DFT results

Crystal & Space group & Case & Method & Remark & Average DOS within approximately ±0.2 eV of the Fermi level [states/eV per atom] \\
\hline
SrN & C2/m & (001) surface, 6.6 Å film & r2SCAN+D3(BJ) & - & 0.733 \\
CuAg(001) surface & No. 65 & 4.1 Å thick & PBEsol & doubtful: the k-mesh, or the interpolation on it, may be too coarse & 0.363 \\
AlNi$_2$Mg(110) surface & No. 225 & 6.2 Å thick & LDA & - & 0.587 \\
copper germanide(100) surface & No. 139 & 14.7 Å thick & PBEsol & doubtful & 0.366 \\